With GGA-PBEsol, we obtain for the (11-20) surface of ordered Hg0.2Zn0.8S0.2Te0.8 (R3m, #160) (6.4 Å slab) a surface energy per unit area of 0.25 J/m2.